Calculated properties

tetragonal InSnBi (I4mm), (1 0 0) facet, 9.0 Å film
functional: r2SCAN
electron work function: 4.09 eV

orthorhombic Al5Sb3Se3 (Pmm2)
functional: HSE12s
calculated electronic band gap: 1.43 eV

monoclinic TiTaO4 (P2/c), (0 0 1) facet, 5.0 Å film
functional: r²SCAN+rVV10
surface energy γ: 1.51 J m⁻²

trigonal AuSnSb (P3m1)
functional: OFR2
density of electronic states g(E) within roughly 0.4 eV on either side of the Fermi level: 0.480 states/eV per atom

tetragonal U2RuC2 (I4/mmm), point defect O_C, 1 in 10
functional: LDA
density of electronic states g(E) within roughly 0.4 eV on either side of the Fermi level: 1.631 states/eV per atom
electron spin polarization in an energy window around EF: 12.21 %
total spin moment per cell: 2.929 μ_B
largest local magnetic moment (spin contribution): 0.345 μ_B

orthorhombic CuInAl (Ima2), point defect Zn_Al, 25% Zn
functional: MS2
density of electronic states g(E) within roughly 0.4 eV on either side of the Fermi level: 0.324 states/eV per atom

monoclinic W2Se3Te (P2/m), ultrathin sheet, 2 layers
functional: LDA
E_vac − E_CBM: 3.72 eV

monoclinic InGa3Se3S (Pm), ultrathin sheet, 2 layers
functional: PBEsol+D3
calculated electronic band gap: 1.47 eV